Computed values

With DFT-PBEsol, we obtain for orthorhombic Fe3Co2 (Fmmm) (under biaxial strain of +2.25% in the (001) plane, other dimensions fixed) a magnetic moment of 2.2 μB/atom.
With DFT-PBE, we obtain for tetragonal Fe4Co3Pd (P4/mmm) (P4/mmm configuration, 33% heteroatomic pairs) a magnetic moment of 2.1 μB/atom.
With DFT-PBEsol, we obtain for trigonal FeCo3Ni2 (P3m1) (remark: doubtful) a magnetic moment of 1.4 μB/atom.
With revTPSS, we obtain for orthorhombic Co2Pt3PdNi2 (Pmm2) (under biaxial strain of -3% in the (100) plane) a magnetic moment of 0.8 μB/atom.
With DFT-PBEsol, we obtain for a 2D sheet of CoFePBr (using the MnFePBr cell parameters) a magnetic moment of 0.9 μB/atom.
With hybrid DFT (HSE06), we obtain for orthorhombic VZrN2Cl (F222) a magnetic moment of 0.0 μB/atom.
Calculations on Mn2AlB2 MAB phase (Cmmm) (+1% uniaxial strain along [100]) with DFT (LDA) yield a magnetic moment of 0.1 μB/atom.
Calculations on cubic SrZrFe4 (F-43m) (at 8 GPa) with revPBE yield a magnetic moment of 1.0 μB/atom.
Calculations on orthorhombic Fe2ZnB2 (Cmmm) with DFT (r2SCAN) yield a magnetic moment of 0.6 μB/atom.
With DFT-PBE, we obtain for cubic Ce3Sn (Pm-3m) a magnetic moment of 0.5 μB/atom.
With r²SCAN+rVV10, we obtain for tetragonal Mn2CoPd (P4/mmm) ([001] axis strained uniaxially by +2%) a magnetic moment of 2.3 μB/atom.
With DFT-PBE, we obtain for Ba2RuPbO6 (P4/mmm) a magnetic moment of 0.3 μB/atom.